Simulation summary

HSE06 run on Ni9Ge2As in P4/mmm, no. 123, neutral V_As center, 48 atoms/cell finished: density of electronic states g(E) within roughly 0.4 eV on either side of the Fermi level = 0.499 states/eV per atom
r2SCAN run on ordered Mg0.75Hg0.25S in Pmn2_1, no. 31, As_S center (site 1 of 3), 1 of 16 replaced finished: unit-cell parameter a = 8.202 Å, cell parameter along the b axis = 7.051 Å, lattice parameter c = 6.574 Å, ⟨d⟩ from the doped site to its 4 NNs = 2.604 Å, ΔV_atom/V_atom = 1.267 %
r2SCAN run on Ir2Ti in C2/m, no. 12, Pt_Ir center (next to 7 Ir and 5 Ti), 1 of 24 replaced finished: unit-cell parameter a = 8.599 Å, cell parameter along the b axis = 3.892 Å, lattice parameter c = 5.419 Å, ⟨d⟩ from the doped site to its 12 NNs = 2.755 Å, ΔV_atom/V_atom = 0.173 %
PET-OMat-S (machine-learned potential) run on Pd2Co3Fe in P3m1, no. 156 finished: volume per atom = 12.7 Å³ per atom